GW (G₀W₀@PBE) gives LiBeP (lithium beryllium phosphide) [P4/nmm] (+1.5% [001] uniaxial strain, lateral dimensions fixed) a calculated energy band gap of 2.01 eV.

HSEsol predicts that Sn₃S₅Se [P31m] (biaxially strained by +1.5% in the (0001) plane, cell otherwise fixed) has a calculated energy band gap of 1.98 eV.

HSE06 hybrid DFT gives Ti2TaC2 [C2/c] a calculated energy band gap of 0.00 eV.

mBJ gives Mo₂WS₂Se₄ [Cm] (+2.4% [010] uniaxial strain, lateral dimensions fixed) a calculated energy band gap of 0.95 eV.

HSE06 hybrid DFT predicts that HfTaGe [Ima2] has a calculated energy band gap of 0.00 eV.

GW (G₀W₀@r²SCAN) predicts that Al2PSb [R3m] has a calculated energy band gap of 1.01 eV.

DFT (PBEsol) predicts that OsCs₂O₂F₄ [C2/m] ([001] axis strained uniaxially by -1.2%) has a calculated energy band gap of 1.18 eV.

HSE06+D3(BJ) predicts that ordered Hf₀.₅Ti₀.₅NBr [P2/m] has a calculated energy band gap of 1.74 eV.

HSE06 hybrid DFT gives HgPbF₆ (mercury lead fluoride) [R3̄] a calculated energy band gap of 3.06 eV.

HISS predicts that YAlSi2 [P-3m1] has a calculated energy band gap of 0.00 eV.

HSE06 hybrid DFT predicts that NaLaVO₄ (sodium lanthanum vanadium oxide) [P4/nmm] (-2.25% [001] uniaxial strain, lateral dimensions fixed) (remark: not the ground state) has a calculated energy band gap of 2.42 eV.

evGW0@PBEsol predicts that ordered Mg₀.₂₅Zn₀.₂₅Cd₀.₅Te [Cm] (+1.5% isotropic strain within the (010) plane) has a calculated energy band gap of 1.80 eV.

HSE06 hybrid DFT predicts that HfZr₂PbO₈ (hafnium zirconium lead oxide) [I4̄2m] (P = 2.5 GPa) has a calculated energy band gap of 3.63 eV.

HSEsol+SOC gives ordered Ba₀.₅Ca₀.₅As [P6̄m2] a calculated energy band gap of 0.40 eV.

HSE03 predicts that intermetallic LaNiCuGa [R3m] ([11̄00] axis strained uniaxially by -3%) has a calculated energy band gap of 0.00 eV.

r2SCAN meta-GGA gives intermetallic TiNbCu₄Al₂ [Pmm2] a calculated energy band gap of 0.00 eV.

evGW0@r²SCAN gives CdPb₂S₃ (cadmium lead sulfide) [Immm] (-0.8% isotropic strain within the (001) plane) a calculated energy band gap of 1.17 eV.

DFT-LDA predicts that AgCuY₂Sr₂Se₆ [Amm2] has a calculated energy band gap of 1.16 eV.

r2SCAN meta-GGA gives ScSb₂S₄Br [C2/m] a calculated energy band gap of 1.55 eV.

mTASK predicts that Y₂ScCu₃O₆ (yttrium scandium copper oxide) [C2/m] has a calculated energy band gap of 3.55 eV.

HSE03 predicts that intermetallic ErPdBi [F4̄3m] has a calculated energy band gap of 0.00 eV.

DD-r²SCANH gives cinnabar HgTe a calculated energy band gap of 1.40 eV. Experimentally, HgTe (phase not stated) has a band gap of 0.0 eV (zero-gap material).

r2SCAN meta-GGA gives WMoSn [I4/mmm] (at 4.5 GPa) a calculated energy band gap of 0.00 eV.

r2SCAN meta-GGA predicts that hexagonal HfB₂ ([112̄0] axis strained uniaxially by -3%) has a calculated energy band gap of 0.00 eV. In the lab, unstrained HfB2 (P6/mmm) shows a band gap of 0 eV (a metal, no gap).